Simulation summary

| Compound | Symmetry | Theory | Bi 6s orbital occupancy per atom | Centre of gravity of the occupied Bi 6s states with respect to the top of the valence band [eV] | Bi 6p orbital occupancy per atom | Pu 6d orbital occupancy per atom | Pu 5f orbital occupancy per atom | Centre of gravity of the occupied Pu 5f states with respect to the top of the valence band [eV] |
|---|---|---|---|---|---|---|---|---|
| monoclinic Na3BiPu2Te6 | C2/m | r²SCAN+rVV10 | 2.0 | -10.57 | 2.4 | 2.1 | 5.3 | -0.66 |